DFT (PBE) predicts that Mn3Pt3SbP2 [P-6] (on the lattice of Mn3Ni3SbP2) has a magnetic moment of 0.77 μB/atom.